## FeSi-type RuSi (P2_13), Mn interstitial defect (Mn_{i})
HSE06 results
remark: an unsure finite-size correction; a lower state may be missing; a charge may not be stable; this method missed its lab check on levels
zero phonon line (electron capture at charge +1): 0.43 eV
relaxation energy (electron capture at charge +1): 0.07 eV
emission peak if radiative (electron capture at charge +1): 0.35 eV
emission width at 300 K (electron capture at charge +1): 0.14 eV

## cubic ordered Ga0.25Al0.75P (P-43m), W interstitial defect (W_{i}), alloy with ordered site occupancies
HSE06 results
remark: a lower state may be missing; this method missed its lab check on levels
zero phonon line (hole capture at charge 0): 1.29 eV
relaxation energy (hole capture at charge 0): 0.15 eV
mean phonon energy (hole capture at charge 0): 45 meV
lower bound on the Huang Rhys factor (hole capture at charge 0): 3.3
classical barrier to nonradiative capture (hole capture at charge 0): 2.20 eV
emission peak if radiative (hole capture at charge 0): 1.14 eV

## ferroelectric LiTaO3, Pd-on-Ta substitution (Pd_{Ta})
r2SCAN with HSE06 band edges results
remark: a charge may not be stable
zero phonon line (hole capture at charge -2): 3.26 eV
relaxation energy (hole capture at charge -2): 1.03 eV
mean phonon energy (hole capture at charge -2): 78 meV
lower bound on the Huang Rhys factor (hole capture at charge -2): 13.2
classical barrier to nonradiative capture (hole capture at charge -2): 1.20 eV
emission width at 300 K (hole capture at charge -2): 0.70 eV

## monoclinic ordered Ga0.125Al0.875N (Cm), Ca-on-Al substitution (Ca_{Al}), ordered alloy, Wyckoff position 2a, coordinated by 4 N at an average distance of 1.90 Å
HSE06 results
remark: a lower state may be missing; not checked against measurements
zero phonon line (electron capture at charge 0): 4.28 eV
relaxation energy (electron capture at charge 0): 0.78 eV
mean phonon energy (electron capture at charge 0): 75 meV
lower bound on the Huang Rhys factor (electron capture at charge 0): 10.4
classical barrier to nonradiative capture (electron capture at charge 0): 3.93 eV
emission peak if radiative (electron capture at charge 0): 3.50 eV

## cubic Sc2O3 (Ia-3), K interstitial defect (K_{i})
HSE06 results
remark: the carriers may be the host's own; a lower state may be missing; this method missed its lab check on levels
zero phonon line (hole capture at charge 0): 4.90 eV
relaxation energy (hole capture at charge 0): 1.21 eV
mean phonon energy (hole capture at charge 0): 59 meV
lower bound on the Huang Rhys factor (hole capture at charge 0): 20.5
classical barrier to nonradiative capture (hole capture at charge 0): 2.81 eV
emission peak if radiative (hole capture at charge 0): 3.69 eV

## Mg3CdTe4 (P-43m), Rh on Mg's site, an ordered alloy
DD-RSH-CAM results
zero phonon line (hole capture at charge -1): 2.00 eV
relaxation energy (hole capture at charge -1): 0.32 eV
mean phonon energy (hole capture at charge -1): 19 meV
lower bound on the Huang Rhys factor (hole capture at charge -1): 17.3
classical barrier to nonradiative capture (hole capture at charge -1): 2.18 eV
emission peak if radiative (hole capture at charge -1): 1.68 eV

## tetragonal Zn2SnO4 (P4_122), Ru-on-Sn substitution (Ru_{Sn})
r2SCAN with HSE06 band edges results
zero phonon line (hole capture at charge 0): 2.04 eV
relaxation energy (hole capture at charge 0): 0.65 eV
mean phonon energy (hole capture at charge 0): 66 meV
lower bound on the Huang Rhys factor (hole capture at charge 0): 9.8
classical barrier to nonradiative capture (hole capture at charge 0): 0.75 eV
emission width at 300 K (hole capture at charge 0): 0.53 eV

## ferroelectric LiNbO3 (R3c), Cd on Li's site
HSE06 results
remark: this method missed its lab check on levels
zero phonon line (hole capture at charge 0): 4.68 eV
relaxation energy (hole capture at charge 0): 0.72 eV
mean phonon energy (hole capture at charge 0): 82 meV
lower bound on the Huang Rhys factor (hole capture at charge 0): 8.8
classical barrier to nonradiative capture (hole capture at charge 0): 5.45 eV
emission peak if radiative (hole capture at charge 0): 3.96 eV

## triclinic ordered GeSe0.25S0.75 (P-1), Cu-on-Ge substitution (Cu_{Ge}), at the 2i position of the ordered alloy, a site surrounded by 2 S and 1 Se atoms at 2.48 Å on average
r2SCAN+rVV10 with HSE06 band edges results
remark: this method missed its lab check on levels
zero phonon line (hole capture at charge -3): 1.08 eV
relaxation energy (hole capture at charge -3): 0.26 eV
mean phonon energy (hole capture at charge -3): 17 meV
lower bound on the Huang Rhys factor (hole capture at charge -3): 15.7
classical barrier to nonradiative capture (hole capture at charge -3): 0.66 eV
emission width at 300 K (hole capture at charge -3): 0.28 eV

## tetragonal ZrSiO4 (I4_1/amd), B interstitial defect (B_{i})
r2SCAN with HSE06 band edges results
remark: a lower state may be missing; a charge may not be stable
zero phonon line (hole capture at charge -2): 5.39 eV
relaxation energy (hole capture at charge -2): 1.30 eV
emission width at 300 K (hole capture at charge -2): 0.76 eV

## zinc-blende ZnS (F-43m), Re on Zn's site
DD-RSH-CAM results
zero phonon line (electron capture at charge +2): 3.05 eV
relaxation energy (electron capture at charge +2): 0.31 eV
mean phonon energy (electron capture at charge +2): 34 meV
lower bound on the Huang Rhys factor (electron capture at charge +2): 9.3
classical barrier to nonradiative capture (electron capture at charge +2): 6.03 eV
emission peak if radiative (electron capture at charge +2): 2.74 eV

## cubic ordered Mg0.125Zn0.875Se (F-43m), Ru interstitial defect (Ru_{i}), alloy with ordered site occupancies
r2SCAN with HSE06 band edges results
remark: a lower state may be missing
zero phonon line (electron capture at charge +2): 1.51 eV
relaxation energy (electron capture at charge +2): 0.42 eV
mean phonon energy (electron capture at charge +2): 21 meV
lower bound on the Huang Rhys factor (electron capture at charge +2): 20.0
classical barrier to nonradiative capture (electron capture at charge +2): 0.72 eV
emission width at 300 K (electron capture at charge +2): 0.35 eV

## tetragonal ordered In0.5Al0.5P (P-4m2), Ge-on-In substitution (Ge_{In})
HSE06 results
remark: a lower state may be missing; this method missed its lab check on levels
zero phonon line (hole capture at charge 0): 1.87 eV
relaxation energy (hole capture at charge 0): 0.23 eV
mean phonon energy (hole capture at charge 0): 39 meV
lower bound on the Huang Rhys factor (hole capture at charge 0): 6.0
classical barrier to nonradiative capture (hole capture at charge 0): 2.85 eV
emission peak if radiative (hole capture at charge 0): 1.63 eV

## α-Ga2O3 (R-3c), Mn interstitial defect (Mn_{i})
DD-RSH-CAM results
remark: a lower state may be missing; this method missed its lab check on levels
zero phonon line (hole capture at charge +2): 3.10 eV
relaxation energy (hole capture at charge +2): 1.67 eV
mean phonon energy (hole capture at charge +2): 66 meV
lower bound on the Huang Rhys factor (hole capture at charge +2): 25.2
classical barrier to nonradiative capture (hole capture at charge +2): 0.31 eV
emission peak if radiative (hole capture at charge +2): 1.43 eV

## tetragonal ordered Mg0.5Zn0.5Se (P-4m2), Ag-on-Mg substitution (Ag_{Mg}), alloy with ordered site occupancies
DD-RSH-CAM results
remark: a lower state may be missing; this method missed its lab check on levels
zero phonon line (electron capture at charge 0): 2.73 eV
relaxation energy (electron capture at charge 0): 0.29 eV
mean phonon energy (electron capture at charge 0): 28 meV
lower bound on the Huang Rhys factor (electron capture at charge 0): 10.4
classical barrier to nonradiative capture (electron capture at charge 0): 5.08 eV
emission peak if radiative (electron capture at charge 0): 2.44 eV

## YAG (Y3Al5O12) (Ia-3d), Ce on Al's site, on the 16a site with 6 O neighbours at a mean 1.92 Å
DD-RSH-CAM results
remark: not checked against measurements
zero phonon line (hole capture at charge 0): 5.00 eV
relaxation energy (hole capture at charge 0): 1.37 eV
mean phonon energy (hole capture at charge 0): 79 meV
lower bound on the Huang Rhys factor (hole capture at charge 0): 17.3
classical barrier to nonradiative capture (hole capture at charge 0): 2.40 eV
emission peak if radiative (hole capture at charge 0): 3.63 eV

## wurtzite InN (P63mc), Pd on In's site
r2SCAN with HSE06 band edges results
remark: an unsure finite-size correction; a lower state may be missing; this method missed its lab check on levels
zero phonon line (hole capture at charge +1): 0.35 eV
relaxation energy (hole capture at charge +1): 0.14 eV
classical barrier to nonradiative capture (hole capture at charge +1): 0.07 eV

## Zn4SeS3 (P-43m), interstitial Mn, an ordered alloy
HSE06 results
remark: a lower state may be missing; this method missed its lab check on levels
zero phonon line (hole capture at charge +1): 2.16 eV
relaxation energy (hole capture at charge +1): 0.97 eV
mean phonon energy (hole capture at charge +1): 24 meV
lower bound on the Huang Rhys factor (hole capture at charge +1): 40.8
classical barrier to nonradiative capture (hole capture at charge +1): 0.37 eV
emission peak if radiative (hole capture at charge +1): 1.20 eV

## BN (F-43m), Br on N's site
HSE06 results
zero phonon line (hole capture at charge +1): 4.55 eV
relaxation energy (hole capture at charge +1): 1.07 eV
mean phonon energy (hole capture at charge +1): 108 meV
lower bound on the Huang Rhys factor (hole capture at charge +1): 10.0
classical barrier to nonradiative capture (hole capture at charge +1): 2.82 eV
emission peak if radiative (hole capture at charge +1): 3.48 eV

## cubic ordered In0.75Al0.25As (P-43m), Sr-on-Al substitution (Sr_{Al}), alloy with ordered site occupancies
HSE06 results
remark: not checked against measurements
zero phonon line (electron capture at charge 0): 0.74 eV
relaxation energy (electron capture at charge 0): 0.15 eV
mean phonon energy (electron capture at charge 0): 18 meV
lower bound on the Huang Rhys factor (electron capture at charge 0): 8.2
classical barrier to nonradiative capture (electron capture at charge 0): 0.58 eV
emission peak if radiative (electron capture at charge 0): 0.59 eV

## CdTe, Ir-on-Cd substitution (Ir_{Cd})
r2SCAN+rVV10 with HSE06 band edges results
remark: a charge may not be stable
zero phonon line (electron capture at charge +2): 1.29 eV
relaxation energy (electron capture at charge +2): 0.25 eV
mean phonon energy (electron capture at charge +2): 12 meV
lower bound on the Huang Rhys factor (electron capture at charge +2): 20.7
classical barrier to nonradiative capture (electron capture at charge +2): 1.09 eV
emission width at 300 K (electron capture at charge +2): 0.27 eV

## rock-salt PbSe (Fm-3m), interstitial Ta
HSE06 results
remark: a lower state may be missing; an unsure finite-size correction; this method missed its lab check on levels
zero phonon line (hole capture at charge +4): 0.54 eV
relaxation energy (hole capture at charge +4): 0.12 eV
mean phonon energy (hole capture at charge +4): 18 meV
lower bound on the Huang Rhys factor (hole capture at charge +4): 6.4
classical barrier to nonradiative capture (hole capture at charge +4): 0.39 eV
emission peak if radiative (hole capture at charge +4): 0.43 eV

## rhombohedral Bi2Te3, Pd-on-Bi substitution (Pd_{Bi})
r2SCAN+rVV10 with HSE06 band edges results
remark: this method missed its lab check on levels
zero phonon line (hole capture at charge -1): 0.51 eV
relaxation energy (hole capture at charge -1): 0.21 eV
mean phonon energy (hole capture at charge -1): 8 meV
lower bound on the Huang Rhys factor (hole capture at charge -1): 25.4
classical barrier to nonradiative capture (hole capture at charge -1): 0.11 eV
emission width at 300 K (hole capture at charge -1): 0.24 eV

## monoclinic ordered Sc0.125Al0.875N (Cm), Ir-on-Sc substitution (Ir_{Sc}), alloy with ordered site occupancies
r2SCAN with HSE06 band edges results
zero phonon line (hole capture at charge 0): 2.72 eV
relaxation energy (hole capture at charge 0): 0.56 eV
mean phonon energy (hole capture at charge 0): 83 meV
lower bound on the Huang Rhys factor (hole capture at charge 0): 6.8
classical barrier to nonradiative capture (hole capture at charge 0): 2.10 eV
emission width at 300 K (hole capture at charge 0): 0.53 eV